crystal	space group	case	theory	remark	result
Nb6Mo5Al	Immm	(001) surface, 6.8 Å film	DFT-HSE06	-	density of states within about 0.2 eV of the Fermi level 0.795 states/eV per atom
Ti2InS	R3m	(11-20) surface, 8.4 Å film	DFT-PBEsol	-	density of states within about 0.2 eV of the Fermi level 0.881 states/eV per atom
Ba3Pd7In2	-	(100) film, about 14 Å thick (on the ordered crystal's own axes)	v2-sregTM	doubtful: a label or description may not fit the structure that was computed	work function 3.4 eV
HfY2N3(110) surface	I4/mmm, tetragonal	9.5 Å slab	DFT-HSE06	doubtful: it includes the strain energy of another functional's geometry	surface energy 1.1 J/m2
Pt2Rh2Ti3(001) surface	C2/m, monoclinic	18.8 Å slab	BLYP	-	work function 4.1 eV
ordered Zr0.5Ti0.5Si0.5Ge0.5	Pm, monoclinic	neutral Zr on the Ti site (7-fold site), supercell size: 32 atoms, reference: pure elements	PET-MAD-S 1.6 (machine-learned potential)	-	formation energy -0.4 eV
PtV11(001) surface	Immm, orthorhombic	18.7 Å slab	r2SCAN+SOC	doubtful: it includes the strain energy of another functional's geometry	surface energy 3.1 J/m2
BaSrCaRuO6	F-43m	-	DFT-PBEsol	not the ground state; doubtful: the cell and its end members may not have kept one structure	energy of mixing from Ba2CaRuO6 and Sr2CaRuO6 in the Fm-3m structure 2.404 meV/atom
InGa4Bi	-	(11-20) film, about 7 Å thick, with Zn for the outermost Ga	N12	doubtful	work function 3.8 eV
MnAu2Zn	-	(110) film, about 9 Å thick	DFT-PBEsol	-	magnetic moment 1.0 μB/atom
MgGa2Se2Te2	C2	-	DFT-HSE06	-	volume 29 Å³/atom
AgCu7	I4/mmm	(100) surface, 7.3 Å film	DFT-r2SCAN	-	density of states within about 0.2 eV of the Fermi level 0.314 states/eV per atom
PdCo3	I4/mmm, tetragonal	-	DFT-r2SCAN	-	lattice constant a 3.656 Å; lattice constant c 7.197 Å
Cr2MoNbC2	P4mm, tetragonal	neutral H at an interstitial site, supercell size: 24 atoms, reference: pure elements	PET-OMat-S (machine-learned potential)	-	formation energy 0.1 eV
Al5N3O3	Pmm2, orthorhombic	-	DFT-HSE06	-	computed widest gap near the Fermi level 5.050 eV; computed gap between filled and empty levels 5.050 eV
Ta11Ru	Immm	(001) surface, 6.9 Å film	SevenNet-0 (machine-learned potential)	-	surface energy 2.5 J/m2
Al6C3N2	R-3m	Nb substituting for Al (next to 1 N), 1 in 24	DFT-r2SCAN	-	lattice constant a 3.270 Å; lattice constant c 40.32 Å; mean distance from the doped site to its nearest neighbour 1.925 Å; change in volume per atom 1.005 %
Ga2ZnAuSc4	R-3m, rhombohedral	-	rev-vdW-DF2	-	density of states within about 0.4 eV of the Fermi level 0.738 states/eV per atom
Ga2In2PdSr	Cmc2_1, orthorhombic	-	DFT-r2SCAN	-	density of states within about 0.4 eV of the Fermi level 0.366 states/eV per atom; shear modulus (Hill average) 26.44 GPa; Young's modulus (Hill average) 68.70 GPa; energy of mixing from SrPdIn4 and SrPdGa4 in the Cmcm structure 36.13 meV/atom; Poisson's ratio (Hill average) 0.299; longitudinal speed of sound in a polycrystal 3.640 km/s
dinickel silicide(100) surface	P4/nmm, tetragonal	11.9 Å slab	HSE03	doubtful: it includes the strain energy of another functional's geometry	surface energy 2.0 J/m2
La3NiAl5	P31m	neutral Al vacancy (6-fold site), 27-atom cell, from the pure elements	DFT-r2SCAN	-	formation energy 1.8 eV
MgAgF4	P21/c	neutral H interstitial, 24-atom cell	DFT-PBEsol	-	density of states within about 0.4 eV of the Fermi level 0.299 states/eV per atom
SnSc4C2Se	P-6m2, hexagonal	-	DFT-r2SCAN	-	density of states within about 0.4 eV of the Fermi level 0.219 states/eV per atom
Pb3Sn2S3Se2	I4mm	-	DFT-r2SCAN	-	formation energy -0.6 eV/atom
RbSb	P2_12_12_1, orthorhombic	Sn substituting for Sb (7-fold site), on 1 of 16 sublattice sites	DFT-PBEsol	doubtful: the moment doesn't fit the electron count, so bands are partly filled on this k-mesh	net spin moment of the cell 0.888 μB; largest spin moment on one atom 0.180 μB
magnesium aluminium oxide	I4_1/amd, tetragonal	Se substituting for Al, on 1 of 8 sublattice sites	r2SCAN+rVV10	-	computed gap between filled and empty levels 1.138 eV
YGa3Al2	P-3m1	(10-10) surface, 3.9 Å film	r2SCAN+SOC	doubtful: it includes the strain energy of another functional's geometry	surface energy 1.1 J/m2
Cu4AgCo(110) surface	P4mm, tetragonal	7.3 Å slab	DFT-r2SCAN	-	magnetic moment 0.3 μB/atom
InSiTe3	P-31m, trigonal	2D sheet, thickness of 2 layers	r2SCAN+D4	-	ionization potential 5.4 eV
C3Se2Cl4	P2_1/m, monoclinic	neutral vacancy on the Cl sublattice (site 3 of 3), supercell size: 36 atoms, reference: pure elements	r2SCAN+rVV10	-	formation energy 2.8 eV
Mo2Ta5(001) surface	C2/m, monoclinic	21.5 Å slab	optB88-vdW	-	density of states within about 0.2 eV of the Fermi level 0.868 states/eV per atom
CuYSrSeTe2	Cmcm, orthorhombic	Hg substituting for Cu, on 1 of 6 sublattice sites	DFT-HSE06	-	computed widest gap near the Fermi level 0.847 eV; computed gap between filled and empty levels 0.000 eV